Computed values

## nitrogen substituting for oxygen in amorphous indium gallium zinc oxide (In:Ga:Zn = 2:3:1), charge 0, with N bonded to Ga at 1.92 Å, Zn at 1.93 Å, Zn at 1.95 Å, In at 2.17 Å
r²SCAN results
remark: a learned potential made the glass
Bader partial charge on that nitrogen: -1.31 e